Simulation summary

Task: estimate the rev-vdW-DF2//r2SCAN+rVV10 result for the etch step SF4(g) → F (on 1 Ti) + SF3 (on 1 O) (SF4 breaking its S-F bond) on (110) face of rutile TiO2 without adsorbates (surface unit cell of 1.15 nm²) (remark: not checked against measurements; sensitive to the slab's thickness).
Answer: adsorption energy before reaction (negative if bound) -0.70 eV and reaction energy (from the separated reactants to the product) -1.33 eV

Q: What does harmonic transition-state theory on optB88-vdW//rev-vdW-DF2 give for the dissociation of adsorbed O2 into 2 adsorbed O atoms on Ru(0001) at an EtCp coverage of 1.9 nm⁻² (1.59 nm² surface supercell) (remark: the same calculation in rev-vdW-DF2 missed its lab check on clean surfaces' barriers; an adsorbed state may be short-lived; no saddle, as the path falls straight to the products)?
A: The log10 of the forward rate constant in s⁻¹ (200 °C) is 13.0, the log10 of the forward rate constant in s⁻¹ (300 °C) is 13.1 and the log10 of the forward rate constant in s⁻¹ (400 °C) is 13.1.